Computed values

rev-vdW-DF2 run on reaction MoCl5* + Si* → MoCl4* + SiCl* on the Mo(111) surface (remark: this method puts whole depositions too far uphill) finished: reaction energy (each species adsorbed separately) = 0.66 eV